Calculated properties

| Formula | Symmetry | System | Method | Result |
|---|---|---|---|---|
| Sb4SSeTe4 | Cm | - | r²SCAN+D3(BJ) | hole effective mass (harmonic mean over directions) 0.312 m_0 |
| ScTiZr₆Cu₄ | I4mm | +2.4% isotropic strain within the (001) plane | PBEsol | min. optical phonon freq. at Γ (imag. as negative) 68.53 1/cm |